DFT results

Task: estimate the PBEsol ΔSCF on r²SCAN geometries result for Ta on Hf's site next to Y on Hf's site in HfZrO4 (space group Pc) (polar orthorhombic phase, Hf and Zr in alternate (001) planes, charge 0, atom: Y with 7 O at 2.15 to 2.35 Å, part of the defect) (remark: such values missed their lab check, which had only other elements).
Answer: Y 3d binding energy minus that of yttrium substituting for hafnium in charge state -1 0.22 eV